Simulation summary

1. excess hydrogen atom in a-WN, 1 cell, minimum-energy site, neighbor distances d(N) = 1.03, 2.33, 2.40 Å, excl. ZPE: RPBE on rescaled r2SCAN geometries (remark: not checked against measurements; a learned potential made the glass) lowest site solution energy per atom referenced to gaseous H₂ -0.11 eV
2. an extra O atom in amorphous Ir45Ta55, in one cell, at the most stable site, with nearby atoms Ta 2.05, Ta 2.07, Ta 2.08, Ta 2.10 Å away, without zero-point energy: r2SCAN (remark: not checked against measurements; a learned potential made the glass) dissolution energy per atom from gaseous triplet O₂ at the most stable site -3.47 eV
3. excess fluorine atom in a-Ti₃₅Si₂₂N₄₃, in one cell, at the most stable site, with nearby atoms Ti 2.01, Ti 2.02, Si 2.32 Å away, without zero-point energy: r2SCAN (remark: not checked against measurements; the glass itself settled at a site, which makes this unsure; a learned potential made the glass) lowest site solution energy per atom referenced to gaseous F₂ -4.22 eV
4. an extra H atom in amorphous Ti60Ni40, mean over cells, without zero-point energy: r2SCAN (remark: this method missed its lab check on diffusion barriers; a learned potential made the glass) lowest site solution energy per atom referenced to gaseous H₂ -0.79 eV
5. excess nitrogen atom in a-Ta₂N, averaged over cells, excluding ZPE: RPBE on rescaled r2SCAN geometries (remark: not checked against measurements; a learned potential made the glass) lowest site solution energy per atom referenced to gaseous N₂ -1.76 eV
6. excess boron atom in a-Ta₂N, in one cell, at the most stable site, with nearby atoms Ta 2.18, Ta 2.21, Ta 2.29, Ta 2.33, Ta 2.40, Ta 2.62 Å away, without zero-point energy: r2SCAN (remark: not checked against measurements; a learned potential made the glass) solution energy at the most stable site (per atom, from α-rhombohedral B) -1.11 eV
7. an extra C atom in amorphous TiSi, in one cell, at the most stable site, with nearby atoms Si 1.88, Ti 2.04, Ti 2.12, Ti 2.14, Ti 2.20, Ti 2.35 Å away, without zero-point energy: RPBE on rescaled r2SCAN geometries (remark: not checked against measurements; a learned potential made the glass) solution energy at the most stable site (per atom, from diamond) -0.52 eV
8. an extra F atom in amorphous WN, in one cell, at the most stable site, with nearby atoms W 2.04, W 2.04, N 2.32, N 2.34 Å away, without zero-point energy: r2SCAN (remark: not checked against measurements; a learned potential made the glass) lowest site solution energy per atom referenced to gaseous F₂ -2.85 eV
9. an extra N atom in amorphous W2N, in one cell, at the most stable site, with nearby atoms W 2.09, W 2.09, W 2.09, W 2.14, W 2.19 Å away, without zero-point energy: PBEsol on rescaled r2SCAN geometries (remark: not checked against measurements; the glass itself settled at a site, which makes this unsure; a learned potential made the glass) lowest site solution energy per atom referenced to gaseous N₂ -1.59 eV
10. an extra N atom in amorphous Ti37Al27C36, mean over cells, without zero-point energy: r2SCAN (remark: not checked against measurements; the glass itself settled at a site, which makes this unsure; a learned potential made the glass) lowest site solution energy per atom referenced to gaseous N₂ -2.31 eV
11. excess chlorine atom in a-Ta₄N₅, in one cell, at the most stable site, with nearby atoms Ta 2.40, Ta 2.50, N 2.52, Ta 2.52, N 2.69, N 2.72, Ta 2.82, Ta 2.95 Å away, without zero-point energy: PBEsol on rescaled r2SCAN geometries (remark: not checked against measurements; a most stable site has a host atom moved to another place, and a lower one may have been missed; a learned potential made the glass) lowest site solution energy per atom referenced to gaseous Cl₂ -0.65 eV
12. an extra O atom in amorphous W2C, in one cell, at the most stable site, with nearby atoms W 2.07, W 2.08, W 2.12, W 2.14, W 2.19 Å away, without zero-point energy: RPBE on rescaled r2SCAN geometries (remark: not checked against measurements; a learned potential made the glass) dissolution energy per atom from gaseous triplet O₂ at the most stable site -1.47 eV
13. excess oxygen atom in a-TiSi, averaged over cells, excluding ZPE: PBEsol on rescaled r2SCAN geometries (remark: not checked against measurements; a site's energy may be too low, if the glass itself settled; a most stable site has a host atom moved to another place, and a lower one may have been missed; a learned potential made the glass) dissolution energy per atom from gaseous triplet O₂ at the most stable site -3.93 eV
14. excess oxygen atom in a-Ta₂N, 1 cell, minimum-energy site, neighbor distances d(Ta) = 1.99, 2.14, 2.36 Å, excl. ZPE: r2SCAN (remark: not checked against measurements; a most stable site has a host atom moved to another place, and a lower one may have been missed; a learned potential made the glass) dissolution energy per atom from gaseous triplet O₂ at the most stable site -4.06 eV
15. an extra Cl atom in amorphous Ti35Si22N43, in one cell, at the most stable site, with nearby atoms Ti 2.51, Ti 2.56, Ti 2.70, Ti 3.05, Ti 3.09 Å away, without zero-point energy: PBEsol on rescaled r2SCAN geometries (remark: not checked against measurements; the glass itself settled at a site, which makes this unsure; a most stable site has a host atom moved to another place, and a lower one may have been missed; a learned potential made the glass) lowest site solution energy per atom referenced to gaseous Cl₂ -2.66 eV
16. excess hydrogen atom in a-Ta₄N₅, in one cell, at the most stable site, with nearby atoms Ta 1.89, Ta 1.89, Ta 2.02, N 2.12 Å away, without zero-point energy: r2SCAN (remark: not checked against measurements; a learned potential made the glass) lowest site solution energy per atom referenced to gaseous H₂ -0.48 eV